First-principles data

crystal	symmetry	case	method	remark	result	experiment
ZnAg2SiS4	Pc	temperature: 300	PBEsol	-	largest eigenvalue of the κ_l tensor at 300 K (Peierls–Boltzmann equation, DFT-PBEsol) 0.87 W/(m K); directionally averaged isotopically pure lattice thermal conductivity κ_lat at 300 K from the Boltzmann transport equation with the PBEsol functional 0.80 W/(m K); relative contribution of four-phonon processes to the scattering of heat-carrying modes at 300 K, from the Boltzmann transport equation with the PBEsol functional 21.8 %; PBEsol BTE phonon MFP at 50% thermal conductivity accumulation at 300 K 36.0 nm; a-axis lattice thermal conductivity at 300 K (BTE, PBEsol) 0.87 W/(m K); b-axis lattice thermal conductivity κ_lat at 300 K (PBEsol, phonon BTE) 0.76 W/(m K)	-
CuHoPbSe3	Pnma	-	Meep, on r2SCAN+rVV10 with the gap of HSE06	-	extinction ratio of the wire-grid polariser at a wavelength of 248 nm 38.9 dB; TM transmittance of the wire-grid polarizer at 248 nm 42 %	-
Cr2P3O11	C2/c	-	r2SCAN+U	-	shear elastic modulus 56 GPa; modulus of elasticity 139 GPa	-
sinhalite (AlMgBO4)	-	-	r2SCAN+rVV10	-	K_0 184 GPa	-
AuZn2BO4	I-42m	-	HSE06	-	theoretical bandgap energy 0.7 eV	-
SnSr3N3	R-3	-	G0W0 with spin-orbit coupling	-	theoretical bandgap energy 1.2 eV	-
KNOF2	Pnma	-	the Bethe-Salpeter equation (on r2SCAN's bands)	-	BSE-calculated electron–hole binding energy of the lowest-lying spin-singlet exciton 3.520 eV; exciton singlet–triplet splitting 1431.7 meV; lowest bright exciton oscillator strength for optimally polarised light 0.5 per nm³; total oscillator strength f_tot of the first bright exciton 0.17 per nm³; energy spacing from the lowest singlet exciton (S_1) to the first nondark one 17 meV; energy of the first bright exciton relative to the lowest singlet exciton 17 meV	-
BiNiO3	P21/c	(111) surface	r2SCAN+rVV10	-	surface energy 1.3 J/m²	-
gadolinium titanium tantalate	P312	-	r2SCAN+U, with HSE06's ε∞	-	maximum zone-center phonon frequency with LO-TO splitting 760 cm-1; greatest of the three principal refractive indices 2.15	-
YPd5As	P4/mmm	-	linear response in r2SCAN	-	λ_e-ph 0.21	-
HgAg2SiS4	I-42m	(001) face	r2SCAN	-	ionization potential 5.2 eV	-
Bi3InO7	C2221	-	BSE on r2SCAN	-	X-ray linear dichroism (XLD) at the oxygen K edge 2.95 Mb; redshift of the first oxygen K-edge peak from the conduction band onset by the Bethe-Salpeter equation 0.2 eV	-
Bi2MnSc6	P-62m	(10-10) face	r2SCAN	-	surface energy 1.0 J/m²	-
GaZn2AgS4	I-42m	-	r2SCAN+rVV10	-	BTE-calculated LTC along the a axis at 300 K using r2SCAN 4.79 W/(m K); b-axis lattice thermal conductivity at 300 K from the Boltzmann transport equation with r2SCAN 4.79 W/(m K); κ_L along c at 300 K (r2SCAN-BTE) 4.09 W/(m K); mean free path above which phonons carry half of the heat at 300 K (Boltzmann transport, r²SCAN) 71.8 nm; average LTC at 300 K excluding isotope scattering, from r2SCAN Boltzmann transport calculations 4.63 W/(m K); r2SCAN BTE 4ph share of heat-carrying phonon scattering at T = 300 K 24.9 %	-
brownmillerite-type Cr2Ca2O5	-	-	r2SCAN+U	-	phonon mean free path at 50% cumulative lattice thermal conductivity at 300 K (BTE, r2SCAN+U) 13.9 nm; Γ_4ph/Γ_total of heat-carrying phonons at 300 K (r2SCAN+U, BTE) 14.3 %; normalised phonon thermal conductivity κ_ph/κ_ph,bulk at grain size d = 50 nm and T = 300 K (r2SCAN+U) 73.9 %	-
Ti2Cd3O7	Cmc21	-	the Bethe-Salpeter equation (on r2SCAN's bands)	-	BSE-calculated electron–hole binding energy of the lowest-lying spin-singlet exciton 0.287 eV; exciton singlet–triplet splitting 37.8 meV; energy spacing from the lowest singlet exciton (S_1) to the first nondark one 15 meV	-
LiCa2CuN2	P42/mnm	(111) surface	r2SCAN	-	surface energy 1.2 J/m²	-
Cr3Si-type Nb3Si	-	-	r2SCAN	-	theoretical bandgap energy 0.0 eV	band gap = 0 eV (A15, a metal, no gap)
PtNi7Si8	P-1	(011) face, treated as non-magnetic	r2SCAN	-	surface energy 1.8 J/m²	-
Ta4Ag2O11	R-3c	-	TASK	-	theoretical TASK band gap indirectness (E_dir − E_g) 0.03 eV	-
RbC6	P63/mmc	-	r2SCAN	-	atomic volume 13 Å^3/atom	-
Mn2CdCl6	P-31m	-	r2SCAN+rVV10	the magnetic order is undecided	net magnetization 1.1 Bohr magnetons per atom	-
ordered Mg0.25Zn0.75Te	I-42m	(103) face	r2SCAN+rVV10	-	surface energy 0.6 J/m²	-
ScY3O6	R-3	-	r2SCAN+rVV10	-	K_0 159 GPa	-
Au3Pd2Y3	P4/mmm	-	r2SCAN+rVV10	-	heat of formation -0.9 eV/atom	-
chalcopyrite LiGaTe2	I-42d	-	Meep, on r2SCAN with the gap of HSE06	-	extinction ratio of the wire-grid polariser at a wavelength of 248 nm 59.5 dB; TM transmittance of the wire-grid polarizer at 248 nm 41 %	-
Ni3LiO4	C2/m	-	HSE06	-	heat of formation -1.5 eV/atom	-
ordered Ba0.5Sr0.5Hf0.5Zr0.5O3	F-43m	(100) face	r2SCAN	-	surface energy 1.2 J/m²	-
AlPu3	Pm-3m	(110) face	r2SCAN	-	E_vac − E_F 3.1 eV	-
phosphoryl bromide	Pnma	(100) face	r2SCAN+rVV10	-	surface energy 0.2 J/m²	-
titanium(III) oxyfluoride	Pmn21	-	rev-vdW-DF2	the magnetic order is undecided	net magnetization 0.3 Bohr magnetons per atom	-
HgAg2SiSeS3	Cm	-	full matrix elements in PBEsol, on HSE06's bands	-	electron mobility calculated with full electron–phonon matrix elements 310 cm² V⁻¹ s⁻¹	-